First-principles data

Calculations on a Ga atom (bonded to 4 O; 3.52 Å from the defect) at an O vacancy holding one H (charge +1; as H on metal; the missing O was bonded to 1 In, 1 Ga and 1 Zn; nearest metals Ga at 1.6 Å, Zn at 2.1 Å, In at 2.5 Å, Zn at 3.0 Å and In at 3.6 Å) in amorphous InGaZnO4 of low density (5.24 g/cm³) with r²SCAN (remark: such values missed their lab check; a learned potential made the glass) yield a ⁷¹Ga quadrupole coupling C_Q (eQV_zz/h) of 11.0 MHz and a η<sub>Q</sub> of 0.47.